Calculated properties

α-In2Se3-type Al2Se2Te monolayer ordered Se-Al-Te-Al-Se upward, in a form that is polar, but stacked as AbBaC, on the polar form's lattice | r²SCAN+rVV10 (remark: not checked against measurements; the gap closes away from the polar form, so it's sensitive to the k-mesh) | total energy minus that of the polar structure -14.88 meV per 5-atom cell
gaseous La(SH)3, name: tris(sulfanyl)lanthanum | G0W0@ωB97X-D3(BJ)//ωB97X-D3(BJ) (remark: not checked against measurements) | binding energy of occupied level 1, counted from the highest, with levels of like energy grouped 9.5 eV | binding energy of occupied level 2, counted from the highest, with levels of like energy grouped 9.8 eV | binding energy of occupied level 3, counted from the highest, with levels of like energy grouped 9.8 eV | binding energy of occupied level 4, counted from the highest, with levels of like energy grouped 10.4 eV | binding energy of occupied level 5, counted from the highest, with levels of like energy grouped 13.6 eV | binding energy of occupied level 6, counted from the highest, with levels of like energy grouped 21.1 eV
ordered Mg0.25Zn0.75Se (P-43m), Na_{Zn} defect, an ordered alloy | r²SCAN with HSE06 band edges + a polaron self-interaction correction (remark: this method missed its lab check on levels) | ZPL of the conduction-band-to-defect transition (initial charge state 0) 2.11 eV | lattice relaxation energy for electron capture by the 0 charge state 0.34 eV | average phonon energy for electron capture in charge state 0 24 meV | HR factor S, lower limit (e⁻ capture, charge state 0) 13.7 | classical ΔEb for nonradiative electron capture at charge 0 2.35 eV | PL band width W(300 K) for electron capture by the 0 state 0.32 eV
bare W(110), O atom (bonded to C; one of 3 alike) of intact adsorbed W(CO)6, coverage 0.88 per nm² | r²SCAN on r²SCAN+rVV10 geometries (remark: partly dissociated, with a bond stretched by over 18%; at best metastable, as a reacted form is lower) | ground-state Bader charge of O -1.11 e | spread of initial-state O 1s binding-energy shifts over like sites (maximum minus minimum) 0.22 eV
Pd2Si (P-62m), In migration by the vacancy mechanism, on Pd's site, paired with a vacancy of Pd | RPBE on r²SCAN geometries (remark: not checked against measurements; activation energies built on it missed their lab check) | migration energy in the (001) plane 1.23 eV | upper bound on the migration barrier for three-dimensional diffusion 1.70 eV | highest transition-state energy among the impurity hops, referenced to the ground-state impurity–vacancy complex 1.23 eV
rhodium aluminide (RhAl) (Pm-3m), fluorine atoms randomly occupying rhodium lattice sites, 11.8 per 100 lattice sites, or 24% of the Rh sites, atoms at rest, averaged over directions | r²SCAN + Kubo-Greenwood on PBEsol geometries (remark: the lattice partly rebuilt itself on relaxing) | ρ0 179 μΩ cm | residual electrical resistivity normalized by defect concentration 15 μΩ cm per % of sites
antipolar o-HfO2 (Pbca) with 6.25% of cation sites occupied by Al and 3.12% by Mo, stress-free, one quasi-random Hf29Al2MoO64 cell | r²SCAN+rVV10 | cell volume divided by the number of cation sites 32.38 Å³
amorphous Ga-Zn mixed oxide with a molar Ga-to-Zn ratio of 5:1, O atom (bonded to 3 Ga; 3.74 Å from the defect) at interstitial H (charge +1; as a hydroxyl; nearest metals Ga at 2.4 Å, Ga at 2.4 Å, Ga at 2.5 Å, Ga at 2.9 Å and Zn at 3.1 Å) | HSE06 on r²SCAN geometries (remark: such values missed their lab check; a learned potential made the glass) | ¹⁷O NMR quadrupolar coupling parameter C_Q 6.23 MHz
SiH3Cl* → SiH3* + Cl* elementary reaction on Si-terminated CoSi2 ((111) facet) with 3.4 ethylcyclopentadienyl groups per nm² preadsorbed, 1.49 nm² cell | rev-vdW-DF2 (remark: not checked against measurements; the layer rearranges into a lower form than its reference; the surface itself rearranges; the layer has a lower arrangement that the search missed) | ΔrE for separately adsorbed species -0.20 eV
(2×1)-reconstructed Si(100) surface with one Si–OH and one Si–H per dimer, all Si–OH on the same side of the row, surface O atom (bonded to H and Si, and to Si of the adsorbate; donating an H bond to O; level with the adsorbate-free surface's top heavy atom) beside intact adsorbed SiCl2, coverage 0.85 per nm² | PBEsol ΔSCF on r²SCAN+rVV10 geometries (remark: its lab check passed, but had no case like this; the surface is metastable, as it has a lower form; at best metastable, as a reacted form is lower) | O 1s binding energy (referenced to the vacuum level of the adsorbate-free surface, calibrated to one measured line) 537.64 eV
bare amorphous HfO2 substrate, surface Hf atom (bonded to 5 O, and to O of the adsorbate; 2.0 Å below the adsorbate-free surface's top heavy atom) beside intact adsorbed EtOH, coverage 0.84 per nm² | r²SCAN on r²SCAN+rVV10 geometries (remark: one small patch, and a learned potential made the glass; at best metastable, as a reacted form is lower) | ground-state Bader charge of Hf 2.61 e | Hf Bader charge (core-hole state, incl. hole charge) 2.75 e
amorphous In-Ga-Zn-O (In:Ga:Zn = 3:2:1), O atom (bonded to 4 In at 2.13 to 2.32 Å), defect-free, quenched sample 8 | HSE06 on r²SCAN geometries (remark: such values missed their lab check; a learned potential made the glass) | ¹⁷O NMR quadrupolar coupling parameter C_Q 2.67 MHz
amorphous In-Ga-Zn-O (In:Ga:Zn = 2:1:2), O atom (bonded to 1 In and 2 Ga; 3.01 Å from the defect) at interstitial H (charge -1; as a hydroxyl; nearest metals Zn at 2.3 Å, Zn at 2.4 Å, In at 2.4 Å, Zn at 2.5 Å and Ga at 3.3 Å) | HSE06 on r²SCAN geometries (remark: such values missed their lab check; a learned potential made the glass; it may ionize in a larger cell; metals trap two of the electrons, and in HSE06 such forms are almost never as stable as charge +1) | ¹⁷O NMR quadrupolar coupling parameter C_Q 5.60 MHz
boron nitride (BN) (F-43m), v_{B}-C_{B} associate, charge -1, spin 1/2, about Cs symmetry, nucleus: N with 4 B at 1.56 to 1.59 Å, 2.44 Å from the atom with the most spin, mean of 2 alike | HSE06 | atomic p spin population ρp (PAW sphere) 0.031 electrons
the intermediate in the aqueous oxidation of the Ge-Si bond of GeH2(SiH3)-SiH3 (a cluster model of SiGe) by H2O2, 2 further explicit waters, etchant at 1 mol/L, multistep oxidation; at this point: with the bond whole | ωB97M-V/SMD//B3LYP-D4 | Wiberg bond order (WBO) of the germanium–silicon bond to the leaving group 0.91 | net atomic charge of the germanium centre from intrinsic atomic orbitals 0.01 e | intrinsic atomic orbital (IAO) charge of the departing silicon 0.56 e
tetragonal SrTiO3(001) with a SrO top layer, originally bare, after O-to-F substitution of 9.9 O per nm² at 2 F per replaced O, removal of one surface atom as SrF2(g), 1.21 nm² cell | HSE06//r²SCAN+rVV10 (remark: not checked against measurements; a rebuilt layer, which a real surface needn't reach; an upper bound) | ΔE_removal at the most favorable site found, with any ligands drawn from the surface 5.02 eV